{"compound": "PH2(ads) on CoSi2(110) with Co/Si termination", "method": "rev-vdW-DF2", "minimum bond length from adsorbed-species phosphorus to surface cobalt [Å]": 2.19, "minimum bond length from adsorbed-species phosphorus to surface silicon [Å]": 2.27, "d(P–H) in the adsorbate [Å]": 1.42}